{"compound": "Sr6CN2Te", "space_group": "P4/mmm", "method": "HSE06", "calculated Eg [eV]": 0.64}
{"compound": "GaScO3", "space_group": "R-3c", "system": "lattice fixed to that of InScO3", "method": "r2SCAN", "remark": "without LO-TO splitting", "highest Γ-point phonon frequency [1/cm]": 615}
{"compound": "CrFe4Sb10", "space_group": "P2/m", "method": "PBE", "atomic volume [Å3/atom]": 21.0}
{"compound": "Si4GeSn3", "space_group": "Cmm2", "method": "vdW-DF-C09", "remark": "doubtful: it includes the strain energy of another functional's geometry", "formation enthalpy [eV/atom]": 0.13}
{"compound": "RbLiNb2O6", "space_group": "R32", "method": "PBE", "atomic volume [Å3/atom]": 12.7}
{"compound": "Zn2HfSnN4", "space_group": "Pc", "system": "[010] axis strained uniaxially by +1.5%", "method": "PBEsol", "harmonic mean of the directional hole effective masses [m0]": 1.452}
{"compound": "KYSn2O6", "space_group": "Amm2", "method": "MACE-MPA-0+D3(BJ) (machine-learned potential)", "lowest zone-center optical phonon frequency (negative if imaginary) [1/cm]": -58.61}
{"compound": "Ti2NbCo8Cu", "space_group": "Pmm2", "system": "ε_biax = +2% in the (001) plane, all other strains zero", "method": "LDA", "electronic density of states near the Fermi level (within about 0.4 eV) [states/eV per atom]": 1.442}